DFT results

compound & space group & case & method & remark & result \\
\hline
HfZrSi$_{2}$O$_{8}$ & I-4 & neutral V$_\text{Si}$ (site 1 of 2), 24 atoms per supercell & DFT (PBE) & - & total spin moment m$_{s}$ of the cell 4 μ_B \\
sodium borohydride & P4$_{2}$/nmc & neutral V$_\text{Na}$, 24 atoms per supercell & AM05 & - & total spin moment m$_{s}$ of the cell 1 μ_B; highest spin magnetic moment among all atomic sites 0.188 μ_B \\
Be$_{3}$ZnO$_{4}$ & I-42m & neutral V$_\text{Zn}$, +0.5% biaxial strain in the (001) plane, 32-atom supercell & DFT (PBEsol) & - & total spin moment m$_{s}$ of the cell 1.999 μ_B; highest spin magnetic moment among all atomic sites 0.394 μ_B \\
ScAl$_{2}$Ga$_{3}$As$_{6}$ & P31m & Ti$_\text{Al}$, on 1 of 6 sublattice sites & DFT (PBEsol) & doubtful: the moment doesn't fit the electron count, so bands are partly filled on this k-mesh & total spin moment m$_{s}$ of the cell 0.750 μ_B; highest spin magnetic moment among all atomic sites 0.389 μ_B \\
GeSi$_{2}$N$_{4}$ & Pm & Bi$_\text{Ge}$ (site 2 of 2), x_Bi = 12.5% & DFT (r2SCAN) & - & total spin moment m$_{s}$ of the cell 1 μ_B; highest spin magnetic moment among all atomic sites 0.179 μ_B \\
BeZn$_{2}$S$_{3}$ & P3m1 & In$_\text{Zn}$ (site 2 of 2), x_In = 12.5% & DFT (LDA) & doubtful: the moment doesn't fit the electron count, so bands are partly filled on this k-mesh & total spin moment m$_{s}$ of the cell 0.554 μ_B; highest spin magnetic moment among all atomic sites 0.100 μ_B \\
potassium tetrafluorogallate & I-4m2 & Zn$_\text{Ga}$, on 1 of 5 sublattice sites & DFT (r2SCAN) & - & total spin moment m$_{s}$ of the cell 1 μ_B; highest spin magnetic moment among all atomic sites 0.249 μ_B \\
2H-copper aluminum oxide & - & Hg$_\text{Al}$, on 1 of 8 sublattice sites & LDA+U & doubtful: the moment doesn't fit the electron count, so bands are partly filled on this k-mesh & total spin moment m$_{s}$ of the cell 0.890 μ_B; highest spin magnetic moment among all atomic sites 0.131 μ_B \\
InGaAlN$_{3}$ & P3m1 & C$_\text{N}$ (next to 1 Al and 3 Ga), x_C = 5.56% & DFT (r2SCAN) & doubtful: the moment doesn't fit the electron count, so bands are partly filled on this k-mesh & total spin moment m$_{s}$ of the cell 0.616 μ_B; highest spin magnetic moment among all atomic sites 0.079 μ_B \\
ordered Ge$_{1.5}$Si$_{1.5}$N$_{4}$ & Pm & neutral V$_\text{Si}$ (site 2 of 3), 28 atoms per supercell & DFT (PBEsol) & doubtful & total spin moment m$_{s}$ of the cell 4 μ_B \\
wurtzite aluminum phosphide & - & neutral V$_\text{Al}$, 36 atoms per supercell & DFT (r2SCAN) & doubtful: the moment doesn't fit the electron count, so bands are partly filled on this k-mesh & total spin moment m$_{s}$ of the cell 1.5 μ_B; highest spin magnetic moment among all atomic sites 0.282 μ_B \\
ordered Sn$_{0.25}$Si$_{0.75}$O$_{2}$ & Cmmm & neutral V$_\text{Si}$ (site 1 of 2), 24 atoms per supercell & DFT (r2SCAN) & - & total spin moment m$_{s}$ of the cell 4 μ_B; highest spin magnetic moment among all atomic sites 0.542 μ_B \\
NaIO2F2 & Cmcm & Pb substituting for Na, 1 in 4 & LAK & doubtful: a missing or small moment may come from starting with too little spin, or none & total spin moment m$_{s}$ of the cell 0.000 μ_B; highest spin magnetic moment among all atomic sites 0.001 μ_B \\
K$_{4}$ZnP$_{2}$ & R-3m & neutral V$_\text{Zn}$, 28 atoms per supercell & DFT (r2SCAN) & - & total spin moment m$_{s}$ of the cell 2 μ_B; highest spin magnetic moment among all atomic sites 0.294 μ_B \\
manganese selenide & R-3m & Fe$_\text{Mn}$, on 1 of 14 sublattice sites & DFT (PBEsol) & - & total spin moment m$_{s}$ of the cell 1 μ_B; highest spin magnetic moment among all atomic sites 4.272 μ_B \\
GeSi3 & P3m1 & neutral Ge vacancy (site 4 of 4), 48-atom cell & DFT (PBE) & doubtful: the moment doesn't fit the electron count, so bands are partly filled on this k-mesh & total spin moment m$_{s}$ of the cell 0.750 μ_B; highest spin magnetic moment among all atomic sites 0.121 μ_B \\
titanium dioxide & Pnma & N$_\text{O}$ (2-fold site), x_N = 6.25% & DFT (PBEsol) & - & total spin moment m$_{s}$ of the cell 1 μ_B \\
YCoGa5 & P4/mmm & neutral Co interstitial, 28-atom cell & DFT (LDA) & doubtful & total spin moment m$_{s}$ of the cell 0.002 μ_B; highest spin magnetic moment among all atomic sites 0.002 μ_B \\
KLaTi2O6 & P4/mmm & neutral O vacancy (site 2 of 3), 40-atom cell & DFT (LDA) & doubtful & total spin moment m$_{s}$ of the cell 0.340 μ_B; highest spin magnetic moment among all atomic sites 0.036 μ_B \\
wurtzite magnesium telluride & - & P$_\text{Te}$, 12.5% P doping, -0.75% biaxial strain in the (0001) plane & DFT (PBE) & doubtful: the moment doesn't fit the electron count, so bands are partly filled on this k-mesh & total spin moment m$_{s}$ of the cell 0.567 μ_B; highest spin magnetic moment among all atomic sites 0.097 μ_B \\
Ba$_{2}$SrTi$_{3}$O$_{9}$ & Pmm2 & neutral V$_\text{O}$ (site 1 of 6), 30 atoms per supercell & DFT (r2SCAN) & doubtful & total spin moment m$_{s}$ of the cell 1.998 μ_B \\
2H-MoSe2 & P63/mmc & Ta substituting for Mo, under +3.6% of biaxial strain in the (0001) plane, 1 in 8 & DFT (PBE) & doubtful & total spin moment m$_{s}$ of the cell 0.120 μ_B; highest spin magnetic moment among all atomic sites 0.020 μ_B \\
Mg$_{2}$GeSiO$_{6}$ & R3 & neutral V$_\text{Mg}$ (site 2 of 2), 40 atoms per supercell & DFT (PBEsol) & - & total spin moment m$_{s}$ of the cell 2 μ_B; highest spin magnetic moment among all atomic sites 0.241 μ_B \\
NaH & I4/mmm & neutral H interstitial, under +1% of biaxial strain in the (001) plane, 32-atom cell & DFT (PBEsol) & - & total spin moment m$_{s}$ of the cell 1 μ_B; highest spin magnetic moment among all atomic sites 0.028 μ_B \\
SnSi$_{5}$C$_{6}$ & P31m & neutral H$_\text{i}$, 36 atoms per supercell & DFT (PBE) & doubtful: the moment doesn't fit the electron count, so bands are partly filled on this k-mesh & total spin moment m$_{s}$ of the cell 0.561 μ_B; highest spin magnetic moment among all atomic sites 0.109 μ_B \\
MgHfTa$_{2}$O$_{8}$ & P2 & neutral Li$_\text{i}$, 24 atoms per supercell & HSEsol & doubtful & total spin moment m$_{s}$ of the cell 0.250 μ_B; highest spin magnetic moment among all atomic sites 0.066 μ_B \\
Li2NbAsO6 & R3 & W substituting for Nb, 1 in 4 & DFT (r2SCAN) & doubtful & total spin moment m$_{s}$ of the cell 1 μ_B \\
SbFeO3 & R3c & Zn substituting for Sb, 1 in 6 & WC & doubtful & total spin moment m$_{s}$ of the cell 0.124 μ_B; highest spin magnetic moment among all atomic sites 3.624 μ_B \\
TiWAs2 & Imm2 & neutral As vacancy (next to 2 Ti and 4 W), under +1% of biaxial strain in the (010) plane ({100} on the underlying tetragonal axes), 36-atom cell & vdW-DF2 & doubtful & total spin moment m$_{s}$ of the cell 0.004 μ_B; highest spin magnetic moment among all atomic sites 0.001 μ_B \\
ordered WS$_{0.5}$Se$_{1.5}$ & P3m1 & neutral V$_\text{W}$ (next to 3 S and 3 Se), 24 atoms per supercell & PBE+D3(BJ) & doubtful & total spin moment m$_{s}$ of the cell 0.376 μ_B; highest spin magnetic moment among all atomic sites 0.059 μ_B \\
Ga$_{4}$P$_{3}$N & Amm2 & neutral V$_\text{N}$, 32 atoms per supercell & DFT (PBE) & doubtful & total spin moment m$_{s}$ of the cell 0.184 μ_B; highest spin magnetic moment among all atomic sites 0.033 μ_B \\
MgCdZn$_{4}$O$_{6}$ & P3m1 & Mn$_\text{Zn}$ (site 2 of 4), x_Mn = 6.25% & DFT (PBEsol) & doubtful: the moment doesn't fit the electron count, so bands are partly filled on this k-mesh & total spin moment m$_{s}$ of the cell 4.874 μ_B; highest spin magnetic moment among all atomic sites 4.217 μ_B \\